Computed values

* Ag diffusion along the Σ5 (310)[001] symmetric tilt grain boundary in bcc Mo: RPBE (remark: the same calculation in r2SCAN missed its lab check) migration energy of the Ag interstitial or interstitialcy along [001] 0.59 eV, migration energy of the Ag interstitial or interstitialcy along [1-30] 0.89 eV